Computed values

Ti diffusion along the bcc W Σ5[001](210) STGB
functional: PBEsol
remark: the same calculation in r2SCAN missed its lab check; may depend on the cell's width
Ti–V pair migration energy along [001] (W sites): 2.71 eV
activation energy for migration of the Ti interstitial or interstitialcy along [1-20]: 2.38 eV

transition state of oxygen in-diffusion at the Si–Ti-terminated TiSi(210) surface, axes b < c < a, 1.0 O atoms/nm², between its most stable site on the surface and that up to 2.15 Å deep
functional: rev-vdW-DF2
frequency ν of the softer of the two O vibrations perpendicular to the diffusion path, host held fixed: 551 1/cm
higher of the two O vibrational frequencies perpendicular to the path (host atoms fixed): 694 1/cm

individual lead atom on otherwise adsorbate-free W2N(001) with a tetragonal β-Mo2N-type lattice
functional: transition-state theory on RPBE with rev-vdW-DF2's prefactor
remark: the same calculation in r2SCAN+rVV10 missed its lab check on barriers; the surface is metastable, as it has a lower form
single-path hopping rate in the most favorable direction at 25 °C: 0.00062 s⁻¹
single-path hopping rate in the most favorable direction at 100 °C: 0.84 s⁻¹
single-path hopping rate in the most favorable direction at 250 °C: 3100 s⁻¹
single-path hopping rate in the most favorable direction at 400 °C: 300000 s⁻¹

TiN [Fm-3m], (7 11 9) free surface, bulk-terminated steps on N-terminated (111) terraces, second most stable edge termination in PBEsol at chemical potentials midway between the elemental limits, lowest-coordinated atom N (CN = 2), stoichiometric
functional: RPBE on rescaled PBEsol geometries
remark: not checked against measurements; a single point with large forces left, so relaxing it would change the energy; may include a rearrangement that the flat terrace's cell can't make
surface energy σ (chemical potentials midway between the pure elements' limits): 3.07 J/m^2